1. amorphous MoO3 with 4.1 OH per nm² (a model of molybdenum's native oxide) versus amorphous SiO2 with 4.1 OH per nm², initial uptake of bis(ethylbenzene)molybdenum with no inhibitor, precursor at 10 Pa: transition-state theory on optB88-vdW//r²SCAN+rVV10 (no better than guessing on published processes) (remark: r2SCAN+rVV10 missed its lab check on sticking probabilities; first steps on ideal surfaces, not a film's selectivity; one patch of a glass that a learned potential made; the limits are for a further step that takes 1 s or no time; the slab has a lower form; this approach missed its lab check on selectivity; uptake on SiO2 is rough; uptake on oxidised Mo may be too high) lower limit of log10 of the uptake rate on oxidised Mo over that on SiO2 (150 °C) 0.0, lower limit of log10 of the uptake rate on oxidised Mo over that on SiO2 (250 °C) 2.0, lower limit of log10 of the uptake rate on oxidised Mo over that on SiO2 (350 °C) 2.6, upper limit of log10 of the uptake rate on oxidised Mo over that on SiO2 (150 °C) 3.2, upper limit of log10 of the uptake rate on oxidised Mo over that on SiO2 (250 °C) 6.3, upper limit of log10 of the uptake rate on oxidised Mo over that on SiO2 (350 °C) 8.4